According to DFT (PBEsol), InGaAl2O6 [R3] has an a-axis lattice constant of 5.019 Å and a c-axis length of 13.34 Å.
At the DFT (PBE) level, the (11-20) surface of AuAg [P-6m2, no. 187] (7.3-Å-thick slab) shows a workfunction of 4.7 eV.
At the CHGNet 0.3.0 (machine-learned potential) level, ordered Cd0.5Hg0.5Te [R3m, no. 160] shows an average volume per atom of 37 A^3/atom.
At the DFT (PBE) level, V2CoNiSi8 [C2/m, no. 12] shows an E_form of -0.3 eV per atom.
According to DFT (PBE), ordered Si0.5Ge0.5 [Iba2, no. 45] has an a-axis lattice constant of 6.842 Å, a unit-cell parameter b of 6.843 Å and a c-axis length of 6.842 Å.
According to DFT (PBEsol), Ag3Cu3In2 [Pmm2, no. 25] (remark: doubtful) has an a-axis lattice constant of 2.913 Å, a unit-cell parameter b of 8.520 Å and a c-axis length of 5.331 Å.
According to PET-OMat-S (machine-learned potential), the (001) surface of Si-II (5.3-Å-thick slab) has an E_surf of 0.6 J/m^2. As measured, Si (Fd-3m) has a surface energy of 1.23 J/m² ({111} implied).
According to PET-OMat-S (machine-learned potential), the (11-20) surface of NaBiSe2 [R3m, no. 160] (7.4-Å-thick slab) has an E_surf of 0.1 J/m^2.
According to DFT (r2SCAN), neutral Cu_i in KMgP [Cmme, no. 67] ((110) biaxial strain ε = -4.5% (indexed on the ordered crystal's axes), 24 atoms per cell) (remark: doubtful) has a net spin magnetic moment per cell of 1 Bohr magnetons.
At the vdW-DF-cx level, the (001) surface of Pd3Ni [C2/c, no. 15] (6.6-Å-thick slab) (remark: doubtful: it includes the strain energy of another functional's geometry) shows an E_surf of 2.0 J/m^2.
According to AM05, α-PbF2 has a calculated minimum direct band gap of 4.516 eV. As measured, PbF2 (CaF2 type, Fm-3m) has a band gap of 5.0 eV (approximate).
According to LDA+U, the (001) surface of TiGeO4 [I41/a, no. 88] (10.2-Å-thick slab) has a conduction band minimum below the vacuum level of 4.7 eV.